r2SCAN predicts that the hcp Ru(0001) / Si-terminated fluorite CoSi2(111) junction (bottom-to-top order, commensurate at 16:9 surface unit cells, ≤2.1% strain, close-packed directions aligned) (remark: an idealized interface) has a net Bader charge per area of the lower Ru of -2.4 e/nm² and a net Bader charge per area of the upper CoSi2 of 2.4 e/nm². r2SCAN gives the hcp Ru(0001) / 7 atomic planes of N-terminated rock-salt TiN(111) / fcc Rh(111) junction (written from the bottom layer up, lattice-matched with 9:7:9 surface cells, strains up to 1.4%, close-packed rows misoriented by 19° at the lower interface and 19° at the upper) (remark: an idealized interface) a net Bader charge per area of the lower Ru of 4.6 e/nm², a net Bader charge per area of the TiN of -7.9 e/nm² and a net Bader charge per area of the upper Rh of 3.3 e/nm². r2SCAN predicts that the hcp Ru(0001) / R-3m CaSi2(11-20) junction (listed from the bottom up, matched at 32:3 surface cells, strained by up to 1.1%, each crystal's close-packed rows turned from the last one's by 16°) (remark: an idealized interface; a lower structure may exist) has a net Bader charge per area of the lower Ru of -4.1 e/nm² and a net Bader charge per area of the upper CaSi2 of 4.1 e/nm². r2SCAN predicts that the hcp Ru(0001) / 7 atomic planes of Ta-terminated rock-salt TaN(111) / 3 atomic planes of hcp Ru(0001) / fcc Cu(111) junction (listed from the bottom up, matched at 12:9:12:13 surface cells, strained by up to 1.4%, each crystal's close-packed rows turned from the last one's by 30° then 30° then 16°) (remark: an idealized interface; a lower structure may exist) has a net Bader charge per area of the lower Ru of -5.7 e/nm², a net Bader charge per area of the TaN of 11.3 e/nm², a net Bader charge per area of the Ru of -5.8 e/nm² and a net Bader charge per area of the upper Cu of 0.2 e/nm². r2SCAN predicts that the hcp Ru(0001) / ~10 Å melt-quenched Ti2ON / hcp Ru(0001) junction (lowest-energy structure of 3 small-cell samples, stack written from bottom to top, close-packed directions parallel) (remark: a learned potential made the glass; the film is partly ordered) has a net Bader charge per area of the lower Ru of -5.1 e/nm², a net Bader charge per area of the Ti2ON of 10.7 e/nm² and a net Bader charge per area of the upper Ru of -5.6 e/nm². r2SCAN predicts that the hcp Ru(0001) / L12 Ni3Si(111) junction (listed from the bottom up, matched at 13:4 surface cells, strained by up to 0.2%, each crystal's close-packed rows turned from the last one's by 14°) (remark: an idealized interface) has a net Bader charge per area of the lower Ru of -0.4 e/nm² and a net Bader charge per area of the upper Ni3Si of 0.4 e/nm². r2SCAN predicts that the hcp Ru(0001) / 11 atomic planes of Ta-terminated rock-salt TaN(111) / hcp Ru(0001) junction (listed from the bottom up, matched at 4:3:4 surface cells, strained by up to 0.3%, each crystal's close-packed rows turned from the last one's by 30° then 30°) (remark: an idealized interface) has a net Bader charge per area of the lower Ru of -5.8 e/nm², a net Bader charge per area of the TaN of 11.7 e/nm² and a net Bader charge per area of the upper Ru of -5.8 e/nm². r2SCAN gives the hcp Ru(0001) / 4 atomic planes of CsCl-type NiAl(110) / hcp Ru(0001) junction (bottom layer first, 13, 7 and 13 surface cells matched in that order, strain at most 1.5%, close-packed rows parallel) (remark: an idealized interface) a net Bader charge per area of the lower Ru of -5.1 e/nm², a net Bader charge per area of the NiAl of 10.3 e/nm² and a net Bader charge per area of the upper Ru of -5.1 e/nm². r2SCAN gives the hcp Ru(0001) / 2 atomic planes of bcc Mo(110) / hcp Ru(0001) junction (written from the bottom layer up, lattice-matched with 15:14:15 surface cells, strains up to 1.8%, close-packed rows misoriented by 11° at the lower interface and 11° at the upper) (remark: an idealized interface) a net Bader charge per area of the lower Ru of -3.1 e/nm², a net Bader charge per area of the Mo of 6.2 e/nm² and a net Bader charge per area of the upper Ru of -3.1 e/nm². r2SCAN predicts that the hcp Ru(0001) / about 10 Å of melt-quenched Ta2N / hcp Ru(0001) junction (the lowest in energy of 3 small samples, listed from the bottom up, close-packed rows parallel) (remark: a learned potential made the glass; the film is partly ordered) has a net Bader charge per area of the lower Ru of -4.7 e/nm², a net Bader charge per area of the Ta2N of 8.9 e/nm² and a net Bader charge per area of the upper Ru of -4.2 e/nm². r2SCAN gives the hcp Ru(0001) / Si-terminated fluorite NiSi2(111) junction (stacking from bottom to top, 13:7 coincidence cell, strain ≤ 1.7%, close-packed rows rotated by 5° from one crystal to the next) (remark: an idealized interface) a net Bader charge per area of the lower Ru of -2.6 e/nm² and a net Bader charge per area of the upper NiSi2 of 2.6 e/nm². r2SCAN gives the hcp Ru(0001) / fcc Ir(111) junction (the lowest in energy of 3 small samples, listed from the bottom up, strained by up to 0.3%, close-packed rows parallel, with about 50% of the atoms exchanged at random between the two interfacial planes) (remark: the mixing is imposed, and needn't be stable) a net Bader charge per area of the lower Ru of 4.4 e/nm² and a net Bader charge per area of the upper Ir of -4.4 e/nm². r2SCAN gives the hcp Ru(0001) / Ta-terminated CuAl2-type Ta2Si(110) junction (stacking from bottom to top, 13:4 coincidence cell, strain ≤ 1.8%, close-packed rows rotated by 15° from one crystal to the next) (remark: an idealized interface; a lower structure may exist) a net Bader charge per area of the lower Ru of -6.7 e/nm² and a net Bader charge per area of the upper Ta2Si of 6.7 e/nm².